We ran HSE06 hybrid DFT on an O vacancy near the interface of amorphous HfO2 on amorphous In3GaZn2O8 (1.2 Å into the amorphous In3GaZn2O8 from interface 1) (remark: one site in one model; one charge is only metastable; the glass itself may hold the carrier; the defect moves or rebonds away from this site; a lower structure may be missing; this method missed its lab check) and found that its thermodynamic charge-state transition energy (+2/+1) measured from the valence band top of amorphous In3GaZn2O8 is 2.95 eV and its thermodynamic charge-state transition energy (+2/0) measured from the valence band top of amorphous In3GaZn2O8 is 2.29 eV.